CrTaN2 (Cm) by r²SCAN (remark: not the ground state; doubtful: it includes the strain energy of another functional's geometry) → formation energy per atom -0.6 eV per atom
PbCdS2 (P-6m2) by rev-vdW-DF2 → formation energy per atom -0.4 eV per atom
Pb6C5Ge (P3m1) by LDA (remark: doubtful: it includes the strain energy of another functional's geometry) → formation energy per atom 1.4 eV per atom
V2MnCo (P4/mmm) by r²SCAN (remark: doubtful: it includes the strain energy of another functional's geometry) → formation energy per atom -0.1 eV per atom